Simulation summary

We ran PBE0-D3(BJ) on gaseous BH2OH and found that its B-H bond distance is 1.20 Å, its B-O bond distance is 1.35 Å and its O-H bond distance is 0.96 Å.
When a N-for-O substitution adjacent to a N-for-O substitution in baddeleyite-type HfO<sub>2</sub> (charge +2, at a 3-fold site of O, C1 symmetry, atom: the other of the defect's two N, with 1 N and 2 Hf as neighbours) is calculated with r2SCAN (remark: the ground state's spin is unsure), the on-site IFC along the stiffest principal axis (rest of the lattice fixed) is 55.5 eV/Å², the on-site force constant along the intermediate principal axis (all other atoms fixed) is 13.4 eV/Å² and the on-site force constant along the softest direction (all other atoms fixed) is 5.72 eV/Å².
We ran PBEsol in Quantum ESPRESSO on r²SCAN+rVV10 geometries on a free-standing Hf<sub>0.5</sub>Zr<sub>0.5</sub>O<sub>2</sub> slab (parent phase: tetragonal P42/nmc, orientation: (101), cation layers: 3) (bare slab with cations ordered in alternating Hf and Zr planes, Miller indices for a 3.6 × 3.6 × 5.2 Å cell) (remark: not checked against measurements; it may have no barrier to the lower form; only metastable) and found that its surface energy per unit area (mean of both faces) is 1.23 J m-2.
We ran ωB97M-V//ωB97X-D3(BJ) on the gas-phase dissociative ionization e⁻ + MoCp2H → MoCpH + Cp⁺ + 2 e⁻ (remark: not checked against measurements; a ground state's spin is unsure) and found that its thermodynamic threshold energy at 0 K is 13.25 eV.
We ran r²SCAN+rVV10 on one Ne atom in glassy phosphosilicate network of composition Si<sub>32</sub>P<sub>4</sub>O<sub>74</sub> with 0.125 P atoms per Si (most stable site in a single supercell, center 3.08 Å from the nearest unperturbed host atom, shortest guest–host distance d(Ne–O) = 3.09 Å, static) (remark: the glass is a bond-switching model) and found that its Bader atomic charge Q(Ne) is -0.01 e, its Δr<sub>max</sub> of the host atoms is 0.01 Å and its glass strain energy is 0.00 eV.
We ran ωB97M-V//ωB97X-D3(BJ) on the gas-phase dissociation InH2(iPr)⁺ → InH(iPr)⁺ + H (remark: not checked against measurements) and found that its energy change on dissociation at 0 K is 1.26 eV.
When Sr-doped polar orthorhombic ZrO<sub>2</sub> (Pca2₁) with Sr on 6.25% of cation sites and charge-compensating vacancies on 3.12% of O sites (coherently strained (001) film, +2% biaxial, disorder represented by one Zr<sub>30</sub>Sr<sub>2</sub>O<sub>62</sub> quasirandom cell, single ferroelectric domain, 1-axis long, 3-axis parallel to the fluorite-referenced polarization) is calculated with r²SCAN+rVV10 (remark: not checked against measurements), the e33 is -2.10 C/m², the e31 is -2.51 C/m², the e32 is -2.40 C/m², the e15 is -0.67 C/m² and the e24 is 0.39 C/m².
We ran LC-ωPBE-D3(BJ)/SMD//B3LYP-D4 on the aqueous cleavage of the Si-O bond of Si(C3H7)(OH)2-OSiH3 (a cluster model of a low-k film or a silane's monolayer) by OH⁻ (3 additional explicit H₂O, etchant at 1 mol L⁻¹, associative reaction path) (remark: this method missed its lab check; the change with temperature is unreliable) and found that its lg(k/s⁻¹) per bond from Eyring theory at 80 °C and c(etchant) = 1 mol/L is 2.5.
We ran r2SCAN on cleavage along the (100) plane of cubic AlIr (#221) (cleavage between adjacent Al and Ir planes spaced 1.50 Å apart) and found that its surface broken bond density D<sub>b</sub> is 67.1 per nm² and its longitudinal modulus along the plane normal is 393 GPa.
We ran ωB97M-V//ωB97X-D3(BJ) on the gas-phase dissociation BCl2(NEt2) → BCl(NEt2) + Cl (remark: not checked against measurements) and found that its bond dissociation energy (BDE) at 0 K is 5.28 eV.
When the gas-phase dissociation SiMeI3 → SiMeI2 + I is calculated with r²SCAN-D4//ωB97X-D3(BJ) (remark: not checked against measurements), the bond dissociation energy (BDE) at 0 K is 2.92 eV.
We ran RPA on r²SCAN's orbitals on normal-density amorphous SiO<sub>2</sub> prepared by bond switching with a single Li interstitial (+1 charge state, average over supercells) (remark: not checked against measurements; the glass is a bond-switching model; from 1 of 2 cells) and found that its change from r2SCAN in the barrier to migrate 10 Å from the lowest site is 0.03 eV.